DFT results

Task: estimate the ωB97M-V/SMD//B3LYP-D4 result for the splitting of the silicon–hydrogen bond of Si(GeH3)2F–H (a cluster mimicking SiGe) by the OH⁻ anion in water (1 M etchant, 3 more waters treated explicitly, associative channel) (remark: this method missed its lab check).
Answer: log10 of the second-order Eyring rate constant per bond in L mol⁻¹ s⁻¹ (25 °C, dilute limit) 6.4